Computed values

HSE06 on r2SCAN geometries gives an O vacancy holding one H (charge 0; as H on metal; the missing O was bonded to 1 In, 2 Ga and 1 Zn; nearest metals Zn at 1.7 Å, Ga at 1.9 Å, Ga at 2.3 Å, In at 2.7 Å and Ga at 3.2 Å) in amorphous indium gallium zinc oxide with an atomic ratio of In:Ga:Zn = 1:3:6 (remark: not checked against measurements; a learned potential made the glass; it may ionize in a larger cell; this form is never the stable one in HSE06) an rms width of the whole ESR spectrum from In, Ga and H hyperfine coupling of 99.9 mT, a root-mean-square width of the entire electron spin resonance spectrum arising from indium, gallium and hydrogen hyperfine interactions (neglecting the nucleus that broadens it most) of 37.0 mT and a spin participation number divided by the number of atoms in the cell (N ≈ 150) of 0.042.
r2SCAN gives an O vacancy holding one H (charge 0; with one electron trapped on metals) in amorphous In-Zn-O with In:Zn = 1:3 (remark: not checked against measurements; a learned potential made the glass; such forms are almost never the stable ones; most sites may ionize in a larger cell; some sites aren't minima in HSE06) a standard deviation σ of the entire electron paramagnetic resonance spectrum due to indium, gallium and hydrogen hyperfine splittings, mean of 4 sites of 166.4 mT, a square root of the second central moment of the full In, Ga and H EPR hyperfine pattern, minimum over 4 sites of 16.9 mT, a highest root-mean-square width of the overall ESR hyperfine envelope from In, Ga and H nuclei among 4 sites of 450.2 mT and a 1σ scatter over 4 sites in the square root of the second central moment of the full ESR spectrum from In, Ga and H hyperfine splittings of 193.2 mT.